First-principles data

Formula, Symmetry, System, Functional, Remark, Result, experiment
SiBr4(ads) → SiBr3(ads) + Br(ads) on Si-terminated NbSi2(10-12), -, -, rev-vdW-DF2, -, Si-Br distance in the transition state (breaking bond) 2.38 Å; magnitude of the transition state's imaginary frequency (rigid slab) 70 cm-1; net Bader charge on the adsorbate in the transition state -0.24 e; zero-point correction to the forward barrier -0.02 eV, -
removal of one fluorine atom from an isolated MoF3Cl3 molecule to leave MoF2Cl3, -, -, CCSD(T)//ωB97X-D3(BJ), not checked against measurements; some of this molecule's thresholds have a large triples correction, bond dissociation energy at 0 K 3.02 eV, -
gaseous Hf(MeCp)(NMe2)2, -, name: bis(dimethylamido)(methylcyclopentadienyl)hafnium, ωB97M-V without VV10//ωB97X-D3(BJ), -, dipole moment 0.29 D, -
4H-CSi, -, "gallium on the silicon site, on the hexagonal site of Si, net spin 1 μB at charge 0 and 0 μB at charge -1", DD-r2SCAN, -, transition level above valence band (0/-1) 0.35 eV; transition level below conduction band (0/-1) 3.15 eV, "CSi (4H, P63mc): defect level above the valence band 0.3 eV (for Ga, acceptor)"
an isolated pair of neutral Cd and Hf atoms, -, "lowest electronic state found, classical scattering by the repulsive part of the potential, by centre-of-mass energy", scalar-relativistic PBE0, not checked against measurements, momentum-transfer cross section (at 100 eV) 5.28 Å²; momentum-transfer cross section (at 300 eV) 3.39 Å²; momentum-transfer cross section (at 1000 eV) 1.98 Å²; momentum-transfer cross section (at 3000 eV) 1.12 Å², -
Ru + Ir system (two neutral atoms in free space), -, "lowest electronic state found, the interaction energy over the bare nuclei's repulsion", scalar-relativistic r2SCAN, not checked against measurements, screening function (0.9 Å apart) 0.00741; screening function (1 Å apart) 0.00491, -
gaseous GaH2(NEt2), -, name: (diethylamido)dihydridogallium, ωB97X-D3(BJ), -, zero-point energy 4.184 eV, -
wurtzite AlN doped with 83.3% Ga on the cation sites, -, "stress-free, one quasi-random Ga40Al8N48 cell, lowest unconstrained path found for polarization reversal in 48 formula units", DFT (PBEsol), not checked against measurements, switching barrier 110.3 meV per formula unit, -
"(Ba + Ta)-doped rutile TiO2 (8-f.u. cell, Ti sites substituted with 1 Ba and 2 Ta)", -, "lowest arrangement found, stress-free, space group Cm, the ideal rutile cell's axes a ≤ b, single domain at 0 K and fixed strain", DFT (PBEsol), the same calculation in r2SCAN+rVV10 missed its lab check; the rutile cell is probably only metastable; the rutile cell is partly reconstructed; undoped rutile TiO2 comes out much too soft, "permittivity between fields of ±1 MV/cm (along c) 27.9; polarization induced by 1 MV/cm (along c, in the stiffer sense) 2.35 μC/cm²; energy density stored at 1 MV/cm (along c, in the stiffer sense) 1.17 J/cm³; polarization induced by 1 MV/cm (along c, in the softer sense) 2.41 μC/cm²; energy density stored at 1 MV/cm (along c, in the softer sense) 1.21 J/cm³", -
a 4-atom Mo cluster on bare β-Mo2N(001), -, "lowest form found, unreacted with the surface", RPBE, the same calculation in r2SCAN+rVV10 missed its lab check; rests on an intact structure that is metastable against reacting with the surface, energy to detach one atom as an isolated adatom 1.72 eV; energy to split into adsorbed clusters of 2 and 2 atoms 1.96 eV, -
indium phosphide (InP), "F-43m, cubic", "(111) intrinsic stacking fault, under 2% compressive biaxial strain in the plane, repeated every 48 Å", TASK on r2SCAN geometries, not checked against measurements; a shift away from the gap comes only from the repetition, computed band gap narrowing -0.004 eV; valence band edge relative to the perfect crystal's 0.006 eV; conduction band edge relative to the perfect crystal's 0.011 eV, -
WP2, Cmc21, "r2SCAN structure, axes a < c < b", LAK + Boltzmann transport with a constant mean free path, the same calculation in r2SCAN missed its lab check; a component's sign depends on the scattering that is assumed; so anisotropic that a polycrystal's value can lie far from the mean, ordinary weak-field Hall coefficient at 295 K (negative if electron-like) (field along a) -4.97 ×10⁻¹⁰ m³/C; ordinary weak-field Hall coefficient at 295 K (negative if electron-like) (field along b) 4.29 ×10⁻¹⁰ m³/C; ordinary weak-field Hall coefficient at 295 K (negative if electron-like) (field along c) -19.0 ×10⁻¹⁰ m³/C; ordinary weak-field Hall coefficient at 295 K (negative if electron-like) (averaged over directions) -6.57 ×10⁻¹⁰ m³/C, -